Calculated properties

Crystal  Symmetry  Method  G_VRH [GPa]  Modulus of elasticity (Hill average) [GPa]  Single-crystal elastic constant C11 [GPa]  Single-crystal elastic constant C12 [GPa]  Single-crystal elastic constant C13 [GPa]  Single-crystal elastic constant C33 [GPa]
rhombohedral Co5Pd2Ni  R3m  EAM (force field)  58.41  157.3  268.6  130.5  112.0  289.1
trigonal CaMnWO6  P312  MACE-MPA-0 (machine-learned potential)  50.03  128.8  205.8  89.11  53.38  136.4